Q: What does r2SCAN+rVV10 give for Rb₂CoS₂ (space group Ibam)?
A: The net spin moment is 0.00 μ_B/atom.

Q: What does r²SCAN give for UBeSi (space group P6₃/mmc)?
A: The net spin moment is 0.00 μ_B/atom.

Q: What does r2SCAN+rVV10 give for NaAs (space group P2₁2₁2₁)?
A: The net spin moment is 0.00 μ_B/atom.

Task: estimate the r2SCAN+rVV10 result for thallium nitrite (space group Amm2).
Answer: net spin moment 0.00 μ_B/atom

Task: estimate the r2SCAN+rVV10 result for NaNiMnO₄ (space group P2₁/m).
Answer: net spin moment 0.29 μ_B/atom

Task: estimate the PBE result for NpPd₂Ge₂ (space group I4/mmm).
Answer: net spin moment 0.00 μ_B/atom

Task: estimate the HSE06 result for Li₂Cu₂O₃ (space group Immm).
Answer: net spin moment 0.00 μ_B/atom

Q: What does r²SCAN give for TmLuO3 (space group R32) (remark: 4f moments left out)?
A: The net spin moment is 0.00 μ_B/atom.

Q: What does r2SCAN+U+rVV10 give for cubic perovskite potassium vanadium trifluoride?
A: The net spin moment is 0.00 μ_B/atom.

Task: estimate the r2SCAN+rVV10 result for RbAlSi (space group P6₃/mmc).
Answer: net spin moment 0.00 μ_B/atom

Q: What does r²SCAN give for Ti3SnC (space group Pm-3m)?
A: The net spin moment is 0.00 μ_B/atom.

Q: What does PBE give for GdScSi (space group I4/mmm)?
A: The net spin moment is 2.63 μ_B/atom.

Task: estimate the r²SCAN result for Y2GeS4 (space group Fd-3m).
Answer: net spin moment 0.00 μ_B/atom

Q: What does PBE give for Li₁₀Be₂O₇ (space group P1)?
A: The net spin moment is 0.00 μ_B/atom.

Task: estimate the r²SCAN result for NaCr₂O₃ (space group P-3m1).
Answer: net spin moment 0.00 μ_B/atom

Task: estimate the LDA result for ScNiP (space group P6₃/mmc).
Answer: net spin moment 0.00 μ_B/atom

Task: estimate the r2SCAN+rVV10 result for CsNbBr₃ (space group P-6m2).
Answer: net spin moment 0.00 μ_B/atom

Task: estimate the r²SCAN result for CrMoF₆ (space group P2₁/c).
Answer: net spin moment 0.00 μ_B/atom

Task: estimate the r2SCAN+rVV10 result for RbTlS (space group Pnma).
Answer: net spin moment 0.00 μ_B/atom

Task: estimate the r²SCAN result for HgAl2O4 (space group C2/m).
Answer: net spin moment 0.00 μ_B/atom

Task: estimate the r²SCAN result for PmBiO₃ (space group Cm) (remark: 4f moments left out).
Answer: net spin moment 0.00 μ_B/atom

Q: What does r2SCAN+rVV10 give for molybdenum oxytrichloride (space group P4₂/mnm)?
A: The net spin moment is 0.00 μ_B/atom.

Q: What does optB88-vdW give for BiSbSi2Se6 (space group R3)?
A: The net spin moment is 0.00 μ_B/atom.

Task: estimate the r²SCAN result for Li₃Al₂(PO₄)₃ (space group P1).
Answer: net spin moment 0.00 μ_B/atom